First-principles data

Mo (space group Im-3m), Al-F pair (Al on Mo's site and F off-centre on a vacant Mo site), 108-site supercell, 3.77 Å apart, on lattice sites 4.46 Å apart, sharing 2 host neighbours, F beside 5 Mo by PBEsol on rescaled r2SCAN geometries (remark: the same calculation in r2SCAN missed its lab check on indium's pairs in Cu and Ag; may include binding to the vacancy beside F; may not be converged with the k-mesh) → binding energy E_b (positive values indicate an attractive interaction) 0.014 eV
Ta adatom on free-standing O-doped 1H-WSe2 monolayer (one upper-face Se replaced by O) by rev-vdW-DF2 on r2SCAN+rVV10 geometries (remark: the same calculation in r2SCAN+rVV10 missed its lab check; a lower state that displaces an atom of the sheet isn't counted) → binding energy at the most stable site, relative to the free atom (positive = bound) 3.93 eV, ΔE at the most stable site, relative to an adatom on the defect-free sheet -2.10 eV
one Sb atom on free-standing graphene with a six-atom hole (one ring) whose 6 rim atoms are replaced by N by RPBE on r2SCAN+rVV10 geometries (remark: the same calculation in r2SCAN+rVV10 missed its lab check) → binding energy at the most stable site, relative to the free atom (positive = bound) 3.14 eV, ΔE at the most stable site, relative to an adatom on the defect-free sheet -3.22 eV
Al (space group Fm-3m, #225), Mn_Al–F_Al pair (with F off-center), cell with 108 lattice sites, actual separation 4.40 Å, nominal site separation 4.88 Å, 1 bridging host atom, F 3-fold coordinated to Al by RPBE on rescaled r2SCAN geometries (remark: the same calculation in r2SCAN missed its lab check on indium's pairs in Cu and Ag; takes r2SCAN's k-mesh correction, which is too large for this functional; may include binding to the vacancy beside F; may not be converged with the k-mesh) → binding energy E_b (positive values indicate an attractive interaction) 0.064 eV
one Rh atom on free-standing monolayer h-BN with a single B vacancy by r2SCAN+rVV10 (remark: this method missed its lab check) → binding energy at the most stable site, relative to the free atom (positive = bound) 8.48 eV, ΔE_TS for atom permeation, referenced to the gas-phase atom -5.92 eV, formation energy at the most stable site, referenced to bulk Rh -2.69 eV, ΔE_TS for passing through the sheet (ref. bulk Rh) -0.13 eV, ΔE at the most stable site, relative to an adatom on the defect-free sheet -7.48 eV, energy at the through-sheet saddle point with respect to an adatom on the defect-free sheet -4.91 eV
isolated Ti atom on a suspended pristine 1T-PtS2 monolayer by HSE06+rVV10 on r2SCAN+rVV10 geometries (remark: the same calculation in r2SCAN+rVV10 missed its lab check) → binding energy at the most stable site, relative to the free atom (positive = bound) 5.65 eV
W adatom on a free-standing 1H-WSe2 monolayer with a nearest-neighbour Se divacancy in the top layer by HSE06+rVV10 on r2SCAN+rVV10 geometries (remark: the same calculation in r2SCAN+rVV10 missed its lab check) → binding energy at the most stable site, relative to the free atom (positive = bound) 5.75 eV, ΔE_TS for atom permeation, referenced to the gas-phase atom -4.23 eV, ΔE at the most stable site, relative to an adatom on the defect-free sheet -4.58 eV, energy at the through-sheet saddle point with respect to an adatom on the defect-free sheet -3.05 eV
Bi on free-standing graphene with an O_4 divacancy (O substituting rim carbons) by rev-vdW-DF2 on r2SCAN+rVV10 geometries (remark: the same calculation in r2SCAN+rVV10 missed its lab check) → binding energy at the most stable site, relative to the free atom (positive = bound) 0.20 eV, ΔE_TS for atom permeation, referenced to the gas-phase atom 1.77 eV, ΔE at the most stable site, relative to an adatom on the defect-free sheet -0.02 eV, energy at the through-sheet saddle point with respect to an adatom on the defect-free sheet 1.95 eV
Re (single atom) / free-standing pristine 1L 1H-NbS2 by r2SCAN+rVV10 on rev-vdW-DF2 geometries (remark: this method missed its lab check; a second code binds it more weakly; noisy, as this method makes the sheet falsely magnetic) → binding energy at the most stable site, relative to the free atom (positive = bound) 5.98 eV, ΔE_TS for atom permeation, referenced to the gas-phase atom -3.19 eV
individual Rh atom on a free-standing 1H-MoSe2 membrane with a defect cut from its upper face by removing one Mo and three Se atoms bonded to it by rev-vdW-DF2 on r2SCAN+rVV10 geometries (remark: the same calculation in r2SCAN+rVV10 missed its lab check) → binding energy at the most stable site, relative to the free atom (positive = bound) 6.73 eV, ΔE_TS for atom permeation, referenced to the gas-phase atom -5.88 eV, ΔE at the most stable site, relative to an adatom on the defect-free sheet -3.73 eV, energy at the through-sheet saddle point with respect to an adatom on the defect-free sheet -2.87 eV
single V atom on free-standing graphene with a divacancy co-doped by N and O alternating over its 4 rim sites by HSE06+rVV10 on r2SCAN+rVV10 geometries (remark: the same calculation in r2SCAN+rVV10 missed its lab check) → binding energy at the most stable site, relative to the free atom (positive = bound) 4.73 eV, ΔE_TS for atom permeation, referenced to the gas-phase atom -4.65 eV, ΔE at the most stable site, relative to an adatom on the defect-free sheet -3.97 eV, energy at the through-sheet saddle point with respect to an adatom on the defect-free sheet -3.89 eV
isolated Sn atom on free-standing monolayer 1H-MoS2 with one ring bounded by three vacant S columns by HSE06+rVV10 on r2SCAN+rVV10 geometries (remark: the same calculation in r2SCAN+rVV10 missed its lab check) → binding energy at the most stable site, relative to the free atom (positive = bound) 4.64 eV, ΔE_TS for atom permeation, referenced to the gas-phase atom -3.43 eV, ΔE at the most stable site, relative to an adatom on the defect-free sheet -3.48 eV, energy at the through-sheet saddle point with respect to an adatom on the defect-free sheet -2.28 eV
single Au atom on freestanding monolayer h-BN with one N vacancy by rev-vdW-DF2 on r2SCAN+rVV10 geometries (remark: the same calculation in r2SCAN+rVV10 missed its lab check) → binding energy at the most stable site, relative to the free atom (positive = bound) 3.48 eV, ΔE_TS for atom permeation, referenced to the gas-phase atom 0.14 eV, ΔE at the most stable site, relative to an adatom on the defect-free sheet -3.11 eV, energy at the through-sheet saddle point with respect to an adatom on the defect-free sheet 0.51 eV
one Rh atom on free-standing monolayer 1H-TaS2 with two S vacancies, one in each face and as close as they can be by rev-vdW-DF2 (remark: the same calculation in r2SCAN+rVV10 missed its lab check) → binding energy at the most stable site, relative to the free atom (positive = bound) 6.95 eV, ΔE_TS for atom permeation, referenced to the gas-phase atom -5.39 eV, formation energy at the most stable site, referenced to bulk Rh -0.84 eV, ΔE_TS for passing through the sheet (ref. bulk Rh) 0.72 eV, ΔE at the most stable site, relative to an adatom on the defect-free sheet -2.29 eV, energy at the through-sheet saddle point with respect to an adatom on the defect-free sheet -0.73 eV
one Zn atom on free-standing pristine monolayer GaS by HSE06+rVV10 on r2SCAN+rVV10 geometries (remark: the same calculation in r2SCAN+rVV10 missed its lab check) → binding energy at the most stable site, relative to the free atom (positive = bound) 0.14 eV, ΔE_TS for atom permeation, referenced to the gas-phase atom 1.79 eV
one Li atom on free-standing graphene with a divacancy whose 4 rim atoms are replaced by N by RPBE on r2SCAN+rVV10 geometries (remark: the same calculation in r2SCAN+rVV10 missed its lab check) → binding energy at the most stable site, relative to the free atom (positive = bound) 4.72 eV, ΔE at the most stable site, relative to an adatom on the defect-free sheet -3.69 eV